Simulation summary

Crystal  Case  Functional  Remark  Result
gaseous HONO  name: nitrous acid  r2SCAN-D4//ωB97X-D3(BJ)  -  adiabatic ionisation energy 10.58 eV
gaseous ZrClBr  name: bromochlorozirconium  B2GP-PLYP-D3(BJ)//ωB97X-D3(BJ)  not checked against measurements  adiabatic ionisation energy 7.17 eV; vertical first electron affinity 1.36 eV
gaseous CF3CHF  name: 1,2,2,2-tetrafluoroethyl radical  CCSD(T)//ωB97X-D3(BJ)  -  adiabatic ionisation energy 9.62 eV; adiabatic electron affinity EA_ad 1.48 eV
gaseous OsO2F  name: fluorodioxoosmium  ωB97M-V//ωB97X-D3(BJ)  not checked against measurements  adiabatic ionisation energy 10.31 eV; vertical first electron affinity 2.38 eV; adiabatic electron affinity EA_ad 2.64 eV; vertical photodetachment energy of the anion 2.97 eV
gaseous GeHF  name: fluorogermylene  PBE0-D3(BJ)//ωB97X-D3(BJ)  not checked against measurements  adiabatic ionisation energy 9.66 eV; vertical first electron affinity 0.91 eV; adiabatic electron affinity EA_ad 1.02 eV; vertical photodetachment energy of the anion 1.09 eV
gaseous CoOBr2  name: dibromooxocobalt  CCSD(T)//ωB97X-D3(BJ)  not checked against measurements; a large triples correction  ionization energy (adiabatic, cation rearranged) 9.81 eV
gaseous CH2OH  name: hydroxymethyl radical  CCSD(T)//ωB97X-D3(BJ)  -  adiabatic ionisation energy 7.51 eV
gaseous WCp  name: (cyclopentadienyl)tungsten  r2SCAN-D4//ωB97X-D3(BJ)  not checked against measurements; a ground state's spin is unsure; a structure keeps a stray imaginary mode; the ion may have a lower form  adiabatic ionisation energy 6.22 eV